First-principles data

Compound, Symmetry, Case, Method, Remark, Result
YC3O6H3, R3m, "Va(C)[0], 26-atom supercell", GW (G0W0 from HSE06), -, theoretical widest gap near the Fermi level 4.533 eV; theoretical gap between filled and empty levels 4.533 eV
Ta3Mo4Cr, P4/mmm, "(110)-oriented surface, 4.5-Å-thick slab", r²SCAN, -, work function 4.55 eV
Ni8In2Bi, P4/mmm, "neutral In vacancy, 44-atom cell, from the pure elements", GGA-PBEsol, -, formation energy 2.83 eV
Y2NiF8, C2/m, "Xe(i)[0], 33-atom supercell", r2SCAN+rVV10, -, net spin moment of the cell 6 μB; largest spin moment on one atom 1.754 μB
CuTiGe, P63mc, -, PET-OMAD-S (machine-learned potential), -, bulk modulus 135 GPa
ordered Hg0.5Zn0.5S, Pmn21, "(100)-oriented surface, 9.8-Å-thick slab", MS1, -, ionization potential 5.89 eV
ordered Ta0.5Nb0.5C, R3m, -, GGA-PBEsol, -, lowest optical phonon at the zone centre (negative if imaginary) 166.2 cm⁻¹
Fe4Pt4Ni5, P-1, "Pt(Fe)[0], 26-atom supercell", r²SCAN, -, density of states within about 0.4 eV of the Fermi level 0.627 states/eV per atom; spin polarisation near the Fermi level -54.08 %; net spin moment of the cell 33.01 μB; largest spin moment on one atom 3.319 μB
AgCo2NiF8, Cmmm, -, SevenNet-0 (machine-learned potential), not the ground state, volume 12.8 Å³ per atom
MgS2, R-3m, "(11-20)-oriented surface, 3.9-Å-thick slab", r2SCAN+D4, -, electron affinity 3.79 eV
TaRh6Pt5, Cmmm, "Au substituting for Pt (site 2 of 3), 1 in 15", HSEsol, -, density of states within about 0.4 eV of the Fermi level 0.746 states/eV per atom
KAu3Sn3, Pmmn, "(010)-oriented surface, 11.5-Å-thick slab", PET-OMat-S (machine-learned potential), -, surface energy 0.45 J/m²
HfPt3Pd4, C2/m, -, r²SCAN, -, density of states within about 0.4 eV of the Fermi level 0.788 states/eV per atom
LaRuGe3, I4mm, "Si substituting for Ge (5-fold site), 1 in 15", r²SCAN, -, density of states within about 0.4 eV of the Fermi level 0.374 states/eV per atom
ordered Ba0.5Ca0.5Pb2, Pnma, -, r²SCAN, doubtful: the cell and its end members may not have kept one structure, energy of mixing from BaPb2 and CaPb2 in the Pnma structure 23.77 meV/atom
Ga5AlAs2Sb4, Pmm2, "neutral Cu interstitial, 24-atom cell, from the pure elements", GGA-PBEsol, doubtful, formation energy 1.37 eV
AlGa3Ti2O10, Cm, -, MACE-MPA-0 (machine-learned potential), -, formation energy -2.61 eV per atom
Ge6SnSi3C6, Pm, -, r²SCAN, -, mean electron effective mass 0.32 electron masses
Ba2CuAgNi2F12, C2, -, GGA-PBEsol, doubtful, net magnetic moment 0.25 μB per atom
Ir3Co4, P-1, -, LDA, -, net magnetic moment 0.49 μB per atom
1T-HfTe2, P-3m1, "Ge substituting for Te, 1 in 18", r2SCAN+D3(BJ), doubtful, density of states within about 0.4 eV of the Fermi level 0.255 states/eV per atom
W3MoCu2Al10, P4/mmm, "Va(W)[0] (next to 8 Al and 4 Cu), 32-atom host supercell, chemical potentials taken from the elemental phases", N12, doubtful: it includes the strain energy of another functional's geometry, formation energy 1.76 eV
Sr3RhC3P2N, Pm, -, r²SCAN, -, shear modulus (Hill average) 17.32 GPa; Young's modulus (Hill average) 44.26 GPa; Poisson's ratio (Hill average) 0.278; longitudinal speed of sound in a polycrystal 3.918 km/s; transverse speed of sound in a polycrystal 2.174 km/s; elastic Debye temperature 258.7 K
Cd7ZnSe5Te3, P3m1, "Bi(Se) (site 3 of 5), 1-in-15 replacement", HSE, -, theoretical gap between filled and empty levels 0.000 eV
Mn2SnS6, C2/m, "2D slab, 1 ML", LDA, -, electron affinity 5.93 eV
Y2ScAs2, P4/mbm, "Al(As), 1-in-12 replacement", r²SCAN, -, substitution energy 2.61 eV
K2CN2, C2/m, "(100)-oriented surface, 5.4-Å-thick slab", HISS, -, electron affinity 0.43 eV
BaRu4Sb12, Im-3, "Pt(Ru), 1-in-8 replacement", GGA-PBEsol, -, density of states within about 0.4 eV of the Fermi level 0.456 states/eV per atom
CrB-type HfAl, Cmcm, -, r²SCAN, -, density of states within about 0.2 eV of the Fermi level 0.525 states/eV per atom; mean Fermi velocity 5.147 10⁵ m/s
Sn2PO4Cl, Ama2, "S substituting for O (site 3 of 3), 1 in 24", r2SCAN+rVV10, -, theoretical widest gap near the Fermi level 3.266 eV; theoretical gap between filled and empty levels 3.266 eV
ordered Cd0.5Zn0.5S, Pmc21, "(110)-oriented surface, 3.4-Å-thick slab", HSE, -, electron affinity 3.12 eV
Hf3Rh2NiGa2Al, Cm, -, GGA-PBEsol, -, density of states within about 0.4 eV of the Fermi level 0.486 states/eV per atom